We ran r²SCAN with half a core hole on an O atom (neighbours In at 2.11 Å (which has 6 O), In at 2.11 Å (5 O), In at 2.20 Å (6 O)) in a-InZnO (In:Zn = 2:1) (melt-quench model no. 4, without defects, 1 eV smearing, energy calibration from the experimental ZnO peak position) (remark: such values missed their lab check; a learned potential made the glass) and found that its photon energy at which the O K-edge absorption cross section first reaches 0.25 Mb is 531.41 eV, its O K-edge XAS centroid (528–548 eV) is 538.15 eV, its E_peak (O K-edge XAS, peak 1 of 2) is 533.6 eV and its O K-edge XAS peak position (peak 2 of 2) is 536.6 eV.
When a hydroxyl's O at interstitial H (charge +1) in amorphous In-Ga-Zn oxide (In:Ga:Zn = 2:3:1) is calculated with LAK with a full core hole on r²SCAN geometries (remark: such values missed their lab check; a learned potential made the glass; some sites aren't minima in HSE06; some sites include a lasting rearrangement of the glass), the site-averaged O K-edge XANES onset energy (34 sites, 0.25 Mb cross-section criterion, 1 eV broadening, energy scale aligned with the measured ZnO peak) is 533.72 eV, the 34-site minimum of the O K-shell photoabsorption threshold E_th (0.25 Mb crossing, 1 eV smearing, calibrated to the experimental ZnO peak position) is 533.10 eV, the O K-edge XANES onset energy (maximum across 34 sites, 0.25 Mb cross-section criterion, 1 eV broadening, energy scale aligned with the measured ZnO peak) is 534.64 eV, the O K-edge NEXAFS onset scatter (1σ, N = 34 sites) is 0.37 eV, the O K-edge XAS onset energy averaged over the 4 sites coordinated by 2 Ga (at a cross section of 0.25 Mb, broadened by 1 eV, aligned to the experimental ZnO peak) is 533.91 eV and the site-averaged oxygen K-edge X-ray absorption onset for the 3 atoms bound to 2 indium and 1 zinc (taken at 0.25 Mb after 1 eV broadening and calibration to the experimental peak of ZnO) is 533.23 eV.
When an O atom (neighbours Ga at 1.81 Å (which has 4 O), Zn at 1.84 Å (3 O), Zn at 1.91 Å (4 O)) in amorphous InGaZnO4 of low density (4.75 g/cm³) (defect-free, quenched sample 7, 1 eV broadening, energy scale calibrated to ZnO's measured peak) is calculated with r²SCAN with a full core hole (remark: such values missed their lab check; a learned potential made the glass), the photon energy at which the O K-edge absorption cross section first reaches 0.25 Mb is 532.60 eV, the O K-edge XAS centroid (528–548 eV) is 538.65 eV, the E_peak (O K-edge XAS, peak 1 of 2) is 535.4 eV and the O K-edge XAS peak position (peak 2 of 2) is 542.9 eV.
When the O atom (of those within 4 Å) whose 1s level changes most at an O vacancy (charge +2) in amorphous Ga-Zn oxide (Ga:Zn = 1:5) is calculated with LAK with a full core hole on r²SCAN geometries (remark: such values missed their lab check; a learned potential made the glass; some sites include a lasting rearrangement of the glass), the O K-edge XAS onset energy averaged over the 3 sites coordinated by 3 Zn (at a cross section of 0.25 Mb, broadened by 1 eV, aligned to the experimental ZnO peak) is 531.11 eV, the O K-edge XAS onset energy averaged over the 7 sites coordinated by 4 Zn (at a cross section of 0.25 Mb, broadened by 1 eV, aligned to the experimental ZnO peak) is 531.78 eV, the centre of gravity of the oxygen K-edge absorption spectrum over 528–548 eV, with 1 eV broadening and calibration to the measured peak of ZnO, averaged across 29 sites is 538.59 eV, the normalized first moment of the O K-edge XAS over 528–548 eV (1 eV broadening, energy axis aligned to the experimental ZnO peak, lowest of 29 sites) is 538.25 eV, the spectral centre of mass of the O K-edge absorption (528 to 548 eV, 1 eV smearing, calibrated using the measured peak of ZnO, maximum among 29 sites) is 538.99 eV and the 1-standard-deviation spread in the center of gravity of the O K-edge absorption spectrum over 29 sites is 0.18 eV.
We ran r²SCAN with a full core hole on an O atom (neighbours Ga at 1.86 Å (which has 4 O), Ga at 1.88 Å (5 O), In at 2.10 Å (5 O)) in a-InGaO (In:Ga = 1:2) (melt-quench model no. 1, without defects, 1 eV smearing, energy calibration from the experimental ZnO peak position) (remark: such values missed their lab check; a learned potential made the glass) and found that its photon energy at which the O K-edge absorption cross section first reaches 0.25 Mb is 531.97 eV, its O K-edge XAS centroid (528–548 eV) is 539.06 eV, its E_peak (O K-edge XAS, peak 1 of 4) is 534.1 eV, its O K-edge XAS peak position (peak 2 of 4) is 536.0 eV, its E_peak (O K-edge absorption, peak 3 of 4) is 539.1 eV and its X-ray absorption peak energy E_p (O K edge, 4th of 4 peaks) is 541.7 eV.
We ran r²SCAN with half a core hole on an O atom (neighbours In at 2.01 Å (which has 5 O), In at 2.12 Å (4 O), In at 2.15 Å (6 O); 3.02 Å from the defect) at an O vacancy (charge 0; the missing O was bonded to 3 In and 1 Ga; nearest metals In at 1.8 Å, Ga at 1.9 Å, In at 2.6 Å, In at 3.4 Å and In at 3.6 Å) in amorphous 2:1:1 indium-gallium-zinc oxide (smeared by 1 eV, energy axis anchored to the peak position measured for ZnO) (remark: such values missed their lab check; a learned potential made the glass) and found that its photon energy at which the O K-edge absorption cross section first reaches 0.25 Mb is 530.92 eV, its O K-edge XAS centroid (528–548 eV) is 538.02 eV, its E_peak (O K-edge XAS, peak 1 of 2) is 533.0 eV and its O K-edge XAS peak position (peak 2 of 2) is 538.5 eV.
When an O atom (neighbours Zn at 1.94 Å (which has 4 O), Zn at 1.95 Å (4 O), In at 2.11 Å (5 O); 3.9 Å from the defect) at an O vacancy (charge 0; the missing O was bonded to 1 In and 3 Zn; nearest metals Zn at 1.6 Å, Zn at 2.1 Å, Zn at 2.3 Å, In at 2.6 Å and Zn at 3.3 Å) in a-InZnO (In:Zn = 1:5) (smeared by 1 eV, energy axis anchored to the peak position measured for ZnO) is calculated with LAK with a full core hole on r²SCAN geometries (remark: such values missed their lab check; a learned potential made the glass), the photon energy at which the O K-edge absorption cross section first reaches 0.25 Mb is 531.03 eV, the O K-edge XAS centroid (528–548 eV) is 538.42 eV, the E_peak (O K-edge XAS, peak 1 of 3) is 534.3 eV, the O K-edge XAS peak position (peak 2 of 3) is 537.6 eV and the E_peak (O K-edge absorption, peak 3 of 3) is 543.4 eV.
We ran r²SCAN with half a core hole on an O atom (neighbours Ga at 1.83 Å (which has 4 O), Ga at 1.83 Å (4 O), Zn at 1.90 Å (4 O)) in amorphous 1:4:1 indium-gallium-zinc oxide (melt-quench model no. 1, without defects, 1 eV smearing, energy calibration from the experimental ZnO peak position) (remark: such values missed their lab check; a learned potential made the glass) and found that its photon energy at which the O K-edge absorption cross section first reaches 0.25 Mb is 533.45 eV, its O K-edge XAS centroid (528–548 eV) is 539.19 eV, its E_peak (O K-edge XAS, peak 1 of 3) is 535.7 eV, its O K-edge XAS peak position (peak 2 of 3) is 537.7 eV and its E_peak (O K-edge absorption, peak 3 of 3) is 543.8 eV.